First-principles data

Within r2SCAN+rVV10, triclinic C12H8ClNO5S in P-1, #2 is found to have an average volume per atom of 10.8 A^3/atom.

Within r2SCAN, Sc4C2As in Cmcm is found to have an average volume per atom of 16.1 A^3/atom.

Within r2SCAN, NaBaPO4 in P3m1 is found to have an average volume per atom of 14.1 A^3/atom.

tetragonal RuTa4 in I4/m, #87 was studied in r2SCAN, where its average volume per atom equals 17.0 A^3/atom.

Within r2SCAN, Y2CTe in P63/mmc is found to have an average volume per atom of 22.4 A^3/atom.

Within r2SCAN+U, Ca4MnO5 in I4/m is found to have an average volume per atom of 13.2 A^3/atom.

Within r2SCAN, Ca3Pd2Cu in Pnma is found to have an average volume per atom of 23.5 A^3/atom.

trigonal BiPbIO6 in P312, #149 was studied in r2SCAN, where its average volume per atom equals 16.1 A^3/atom.

Ba2PdSi in Amm2 was studied in r2SCAN, where its average volume per atom equals 31.9 A^3/atom.

huntite-type TbCr3B4O12 was studied in r2SCAN+U, where its average volume per atom equals 9.7 A^3/atom.

Within r2SCAN, Sc10In3Sb3 in P-62m is found to have an average volume per atom of 23.3 A^3/atom.

ScMn4As2 in P42/mnm was studied in r2SCAN, where its average volume per atom equals 15.4 A^3/atom.

tetragonal Ni2CoHf in P4/mmm, #123 was studied in r2SCAN, where its average volume per atom equals 12.6 A^3/atom.

YMg11Cu in C2/m was studied in r2SCAN, where its average volume per atom equals 22.1 A^3/atom.

Sr2Zn15Ga2 in R-3m was studied in r2SCAN, where its average volume per atom equals 16.6 A^3/atom.

monoclinic ErPr2K3Te6 in C2/m, #12 was studied in r2SCAN+rVV10, where its average volume per atom equals 36.4 A^3/atom.

Within r2SCAN+rVV10, rhombohedral HfLa3Tl3Se8 in R-3m, #166 is found to have an average volume per atom of 32.2 A^3/atom.

monoclinic ZnPd5 in C2/m, #12 was studied in r2SCAN, where its average volume per atom equals 14.6 A^3/atom.

orthorhombic Au14CuSi in Amm2, #38 was studied in r2SCAN, where its average volume per atom equals 17.2 A^3/atom.

trigonal FeCaNaF6 in P321, #150 was studied in r2SCAN+U, where its average volume per atom equals 13.7 A^3/atom.

monoclinic Zr2CdNaF11 in C2/m, #12 was studied in r2SCAN, where its average volume per atom equals 15.4 A^3/atom.

cubic Y2GeSe4 in Fd-3m, #227 was studied in r2SCAN+rVV10, where its average volume per atom equals 28.8 A^3/atom.

orthorhombic BiAgGeTe3 in Imm2, #44 was studied in r2SCAN+rVV10, where its average volume per atom equals 28.2 A^3/atom.

orthorhombic PaH2Te in Pmmn, #59 was studied in r2SCAN, where its average volume per atom equals 15.6 A^3/atom.